Within LDA, ScZrSnN (P-6m2) (remark: doubtful: it includes the strain energy of another functional's geometry) is found to have a formation energy of -1.50 eV/atom.
ZnIn2SnN4 (zinc indium tin nitride) (I-4) was studied in PBEsol, where its formation energy equals -0.01 eV/atom.
Within PET-OMAD-S (machine-learned potential), MgGa2 (Fd-3m) is found to have a formation energy of -0.08 eV/atom. Experiment gives MgGa2 (phase not stated) a formation enthalpy of -34.2 kJ/mol (referred to solid Mg and solid Ga).
SiSe2 (I-42d) was studied in r2SCAN, where its formation energy equals -0.51 eV/atom. Measurements on SiSe2 (phase not stated) find a formation enthalpy of -177.6 kJ/mol (single crystal, 298.15 K, fluorine combustion calorimetry).